Calculated properties

1. Ni substituting for Cu at the Σ5 (310)[001] symmetric tilt grain boundary in θ-CuAl2, one solute atom per 0.91 nm²: DFT-r2SCAN (remark: not checked against measurements) solute binding energy at the most stable site relative to a substitutional site in bulk CuAl<sub>2</sub>, negative if bound -0.05 eV